{"formula": "amorphous In-Ga-Zn-O (In:Ga:Zn = 5:1:3)", "case": "Zn atom (bonded to 5 O; 3.98 Å from the defect) at an O vacancy (charge 0; the missing O was bonded to 2 In and 2 Zn; nearest metals Zn at 1.6 Å, Zn at 1.7 Å, In at 2.0 Å, In at 2.3 Å and Ga at 3.3 Å)", "xc": "r2SCAN meta-GGA", "remark": "not checked against measurements; a learned potential made the glass; the structure isn't a minimum in HSE06; with the core hole its sign may differ", "Zn 1s binding energy shift in the initial-state approximation, relative to the Zn mean in the pristine film [eV]": -0.12, "defect-induced initial-state shift in the Zn 1s binding energy of the same atom [eV]": -0.05}
{"formula": "gas-phase adduct of CoCl2 with H2O2 preceding protonolysis to Co(OOH)Cl and HCl", "case": "quartet", "xc": "PW6B95-D3(BJ)//ωB97X-D3(BJ)", "remark": "not checked against measurements", "ΔH_298 with respect to the isolated reactants [kJ mol⁻¹]": -70.0}
{"formula": "the reaction Rh(MeCp)(chd)(g) + 6 NH3(g) → Rh(s) + C6H6(g) + 6 HCN(g) + 21/2 H2(g)", "case": "chd: 1,3-cyclohexadiene", "xc": "rev-vdW-DF2", "remark": "this method missed its lab check, putting depositions too far uphill", "reaction energy from total electronic energies [eV]": 12.55, "free energy of reaction, ΔG_r, at 200 °C and a partial pressure of 1 bar for each gas [eV]": 3.39, "free energy of reaction, ΔG_r, at 300 °C and a partial pressure of 1 bar for each gas [eV]": 1.99, "free energy of reaction, ΔG_r, at 400 °C and a partial pressure of 1 bar for each gas [eV]": 0.56}
{"formula": "reconstructed amorphous Al2O3 with F", "case": "one impact of a neutral 35 eV Ar atom, incident along the normal, aimed at a point 0.1 Å from the highest atom, which is F, on a line that passes 0.07 Å from F 1.3 Å above the top and 0.98 Å from Al at the top, slab at 0 K", "xc": "r2SCAN molecular dynamics", "remark": "not checked against measurements; one trajectory, not a mean; a learned potential made the glass", "Ar kinetic energy after reflection [eV]": 1.22, "E_out/E_in for reflected Ar [%]": 3.5, "θ_out of reflected Ar w.r.t. the surface normal [degrees]": 6, "total scattering angle of reflected Ar with respect to the incident beam direction [degrees]": 174}